Compound & Symmetry & Functional & Result \\
\hline
YVCo2Sb2 & Pmn21 & r2SCAN shifted to the HSE06 gap & n$_∞$ 4.33; high-frequency dielectric constant 18.8; real refractive index (589 nm) 5.90; Δn (long-wavelength limit) 0.180; birefringence at a wavelength of 589 nm 0.681; absorption threshold for vertical transitions at α = 1 μm⁻¹ 1.43 eV \\
C$_{14}$H$_{20}$Br$_2$O$_2$ & P2$_1$/c & r2SCAN+rVV10 shifted to the HSE06 gap & n$_∞$ 1.72; high-frequency dielectric constant 2.95; real refractive index (589 nm) 1.75; Δn (long-wavelength limit) 0.038; birefringence at a wavelength of 589 nm 0.040; Abbe number (ν$_d$) 27 \\
Cs2BaCeO4 & P2/m & r2SCAN shifted to the HSE06 gap & n$_∞$ 1.93; high-frequency dielectric constant 3.71; real refractive index (589 nm) 1.98; Δn (long-wavelength limit) 0.121; birefringence at a wavelength of 589 nm 0.135; Abbe number (ν$_d$) 25 \\
C$_{10}$H$_{13}$NO$_2$S & P$\bar{1}$ & r2SCAN+rVV10 shifted to the HSE06 gap & n$_∞$ 1.71; high-frequency dielectric constant 2.93; real refractive index (589 nm) 1.75; Δn (long-wavelength limit) 0.219; birefringence at a wavelength of 589 nm 0.250; Abbe number (ν$_d$) 29 \\
La$_2$Cu$_2$O$_2$SeS & P4mm & r2SCAN shifted to the HSE06 gap & n$_∞$ 2.51; high-frequency dielectric constant 6.31; real refractive index (589 nm) 2.66; Δn (long-wavelength limit) 0.102; birefringence at a wavelength of 589 nm 0.142; Abbe number (ν$_d$) 12 \\
CsAg$_5$Cl$_8$ & P$\bar{1}$ & r2SCAN+rVV10 shifted to the HSE06 gap & n$_∞$ 4.44; high-frequency dielectric constant 19.8; real refractive index (589 nm) 1.31; Δn (long-wavelength limit) 3.227; birefringence at a wavelength of 589 nm 1.109; absorption threshold for vertical transitions at α = 1 μm⁻¹ 0.50 eV \\
TiP2S6 & Fdd2 & r2SCAN shifted to the HSE06 gap & n$_∞$ 2.40; high-frequency dielectric constant 5.77; real refractive index (589 nm) 2.74; Δn (long-wavelength limit) 0.288; birefringence at a wavelength of 589 nm 0.509; absorption threshold for vertical transitions at α = 1 μm⁻¹ 2.41 eV \\
LiTlFe2Br8 & C2/m & r2SCAN+U+rVV10 shifted to the HSE06 gap & n$_∞$ 1.99; high-frequency dielectric constant 3.97; real refractive index (589 nm) 2.14; Δn (long-wavelength limit) 0.058; birefringence at a wavelength of 589 nm 0.062; Abbe number (ν$_d$) 6.1 \\